Simulation summary

At the rSCAN level, rhombohedral Cu$_{3}$TaSe$_{3}$S (R3m) (remark: doubtful: it includes the strain energy of another functional's geometry) shows an alloy formation enthalpy from the P$\bar{4}$3m parent compounds Cu$_{3}$TaS$_{4}$ and Cu$_{3}$TaSe$_{4}$ of -2.595 meV/atom.

At the GGA-PBEsol level, orthorhombic Cu$_{3}$TaSe$_{2}$S$_{2}$ (Cmm2) shows an alloy formation enthalpy from the P$\bar{4}$3m parent compounds Cu$_{3}$TaS$_{4}$ and Cu$_{3}$TaSe$_{4}$ of -3.889 meV/atom.